First-principles data

At the r2SCAN+rVV10 level, non-crystalline Hf0.53Ba0.35Zr0.12O1.65 (remark: a learned potential made the glass) shows a mean Born charge (Ba) of 2.78 e, a mean Born charge (Hf) of 4.54 e, a mean Born charge (O) of -2.39 e and a mean Born charge (Zr) of 4.63 e.